According to BSE on r2SCAN, OF2 (Aea2) has a linear dichroism at the O 1s absorption edge of 18.17 Mb and a BSE core-exciton binding energy of the first O K-edge peak of 8.6 eV.

According to BSE on r2SCAN, F6 N1 O1 Ru1 Sc1 (Aea2, No. 41) has a linear dichroism at the O 1s absorption edge of 10.81 Mb and a BSE core-exciton binding energy of the first O K-edge peak of 3.4 eV.